Simulation summary

1. bare TiN(100) substrate compared with an amorphous Si3N4 substrate exposing 4.3 NH2 and 4.3 NH sites per nm², initial uptake of tricarbonyl(2,3-dimethylbutadiene)ruthenium after the inhibitor aniline (100 Pa; a full layer wherever it stays), P_prec = 10 Pa: transition-state theory on r2SCAN+rVV10 (no better than guessing on published processes) (remark: this method missed its lab check on sticking probabilities; first steps on ideal surfaces, not a film's selectivity; one patch of a glass that a learned potential made; the slab has a lower form; this approach missed its lab check on selectivity; uptake on TiN(100) is rough) orders of magnitude in uptake-rate ratio, TiN(100) over Si3N4, at 150 °C -30.4, orders of magnitude in uptake-rate ratio, TiN(100) over Si3N4, at 250 °C -25.1, orders of magnitude in uptake-rate ratio, TiN(100) over Si3N4, at 350 °C -21.4